Computed values

compound, symmetry, case, lab value, functional, remark, result
Li2S2SiTe2Zn, C2, -, -, PET-OMat-S (machine-learned potential), -, volume per atom 23.8 Å³ per atom
GeSi3Ti4, P2/m, +1.5% uniaxial strain along [100], -, r2SCAN+rVV10, -, "near-Fermi-level density of states (DOS, window half-width ≈ 0.2 eV) 0.516 states/eV per atom"
C20H8Cl4N2, P21/c, at 2 GPa, -, r2SCAN+D3(BJ), -, largest Cl–ligand distance in the first coordination shell 1.716 Å; change in cell volume -10.22 %
Ne, Im-3m, +1% biaxial strain in the (001) plane, -, r2SCAN+D3(BJ), doubtful: two programs disagree under rVV10, harmonic average of the effective mass of holes over crystal directions 5.611 m_e
Al2NiRu4W, R-3m, -, -, PET-OMAD-S (machine-learned potential), -, volume per atom 13.3 Å³ per atom
C6H4N2O4, P21/c, -, -, HISS, -, theoretical energy band gap 3.90 eV
NiPdSi4Ti2, Pm, -3.6% uniaxial strain along [010], -, rev-vdW-DF2, -, theoretical energy band gap 0.00 eV
Ba3OS2, P-3m1, P-3m1 order with 33% unlike pairs, -, r2SCAN, -, volume per atom 28.7 Å³ per atom
HgLiRbSe2, I-4m2, -, -, PBEsol, -, "C33 37.08 GPa; C44 9.03 GPa; Poisson's ratio (Voigt–Reuss–Hill average) 0.280; aggregate compressional wave velocity V_P 2.705 km/s; speed of sound (shear waves, polycrystal) 1.496 km/s; Debye temperature derived from elastic moduli 167.2 K"
BiCu3S4, P-43m, -, -, MACE-MPA-0 (machine-learned potential), -, bulk modulus 59 GPa
C5H10N2Te2, C2/c, -, -, PBEsol, doubtful, conduction-band effective mass 2.27 m_e
B3 OZn, -, +2.25% shear strain between [110] and [001], "unstrained OZn (zinc blende, F-43m): band gap 3.27 eV", DD-RSH-CAM, "doubtful: differences from other cells or methods may come from unequal k-meshes, smearings or other settings", theoretical minimum direct band gap 3.178 eV; median photon energy hν for optical transitions 10.27 eV
Fe2O9Pb3Ru, P4/mmm, -, -, PBEsol+SOC, -, magnetic moment 0.47 μ_B/atom
Cr2Li3MgPd18, I4mm, -, -, r2SCAN+rVV10, not the ground state, magnetic moment 0.26 μ_B/atom
BaO4PtTl2, I-4m2, -, -, optB88-vdW, "doubtful: a missing or small moment may come from starting with too little spin, or none", "near-Fermi-level density of states (DOS, window half-width ≈ 0.2 eV) 1.243 states/eV per atom"
Cd5HfSc4, P4/mmm, -, -, PBEsol, -, "C33 96.80 GPa; C44 66.38 GPa; Poisson's ratio (Voigt–Reuss–Hill average) 0.315; aggregate compressional wave velocity V_P 4.186 km/s; speed of sound (shear waves, polycrystal) 2.178 km/s; Debye temperature derived from elastic moduli 263.1 K"
Ir2Ti, Fd-3m, -, -, PET-MAD-S 1.6 (machine-learned potential), -, Debye temperature derived from elastic moduli 354.8 K
LuCrO4, C2/c, on the lattice of LuMoO4, -, r2SCAN, -, mean nearest-neighbour (NN) spacing 1.829 Å; average Cr-site bond length (4 nearest neighbors) 1.737 Å
Ba4CuAuSi6, Fmm2, -, -, SevenNet-0 (machine-learned potential), -, ΔE_f -0.53 eV atom⁻¹
In4La2Pb2Rh, I4/mmm, -, -, r2SCAN, -, "near-Fermi-level density of states (DOS, window half-width ≈ 0.2 eV) 0.393 states/eV per atom; Voigt–Reuss–Hill shear modulus 32.01 GPa; Hill-averaged Young's modulus 82.30 GPa; C11 114.6 GPa; C12 38.28 GPa; C13 36.25 GPa"
Al2Zr, P6222, on the lattice of ZrSi2, -, r2SCAN, -, "near-Fermi-level density of states (DOS, window half-width ≈ 0.2 eV) 1.176 states/eV per atom; C11 9.04 GPa; C12 281.7 GPa; C13 111.5 GPa; C33 296.7 GPa; C44 -458.2 GPa"
AlGaP2, Pmm2, -, -, r2SCAN, -, ΔE_f -0.63 eV atom⁻¹
C3Hf3NNb, Amm2, -, -, PET-MAD-S 1.6 (machine-learned potential), -, "Voigt–Reuss–Hill shear modulus 167.4 GPa; Hill-averaged Young's modulus 404.1 GPa; Poisson's ratio (Voigt–Reuss–Hill average) 0.207; aggregate compressional wave velocity V_P 6.197 km/s; speed of sound (shear waves, polycrystal) 3.766 km/s; Debye temperature derived from elastic moduli 542.1 K"
AgBaScSe3, P21/m, +0.8% biaxial strain in the (001) plane, -, r2SCAN, -, conduction-band effective mass 0.56 m_e
Al2CoMnPt2Ti2, P-4m2, -, -, N12, -, ΔE_f -0.76 eV atom⁻¹
Fe11Si, Cmmm, -, -, r2SCAN, -, a 4.031 Å; lattice constant b 12.12 Å; lattice parameter c 5.671 Å; ρ 7.703 g/cc; mean nearest-neighbour (NN) spacing 2.456 Å; shortest Fe–X distance (X in the first shell) 2.451 Å
GaIn5N3Sb3, Pmm2, -, -, r2SCAN, -, "near-Fermi-level density of states (DOS, window half-width ≈ 0.4 eV) 0.285 states/eV per atom"
Al5CoNbRu5, I-4m2, at 12 GPa, -, TASK, -, "near-Fermi-level density of states (DOS, window half-width ≈ 0.4 eV) 0.460 states/eV per atom"
Mo3Se5Te3Ti, Cm, +1.5% biaxial strain in the (100) plane, -, rev-vdW-DF2, -, "near-Fermi-level density of states (DOS, window half-width ≈ 0.4 eV) 0.407 states/eV per atom; energy difference ΔE with respect to the unstrained lattice 4.421 meV/atom; mean biaxial stress (tension positive) 2.102 GPa"
CoFe5Ga2, Pbam, -, -, PBEsol, -, "near-Fermi-level density of states (DOS, window half-width ≈ 0.4 eV) 0.754 states/eV per atom; spin polarization near E_F -50.32 %; largest atomic spin magnetic moment 2.390 μB"
S6Y5, C2/m, +2.25% shear strain between [010] and [001], -, r2SCAN, -, "near-Fermi-level density of states (DOS, window half-width ≈ 0.4 eV) 0.352 states/eV per atom; energy difference ΔE with respect to the unstrained lattice 1.748 meV/atom; shear stress 1.099 GPa"
MoNb2O8, Cmm2, on the lattice of V2MoO8, -, PBEsol0, -, photon energy at which the absorption coefficient reaches 10 μm⁻¹ 4.663 eV; 589 nm reflectivity 13.93 %; refractive index n (λ = 589 nm) 2.191; extinction coefficient at 589 nm 0.000; refractive index n (λ = 193 nm) 2.922; extinction coefficient at 193 nm 0.914